[DD-PBE0] low-density amorphous InGaZnO4 (4.75 g/cm³) with one O atom replaced by N, O site originally coordinated by two Ga (1.84, 2.02 Å), one In (2.25 Å) and one Zn (2.35 Å) (remark: a learned potential made the glass; not checked against measurements, and a related check on crystals missed; a single hole may be bound too weakly; one site in one model): (+1/0) defect level below the bottom of the conduction band = 1.51 eV, (0/-1) defect level below the bottom of the conduction band = 1.53 eV, (+1/0) defect level above the top of the valence band = 2.59 eV, (0/-1) defect level above the top of the valence band = 2.57 eV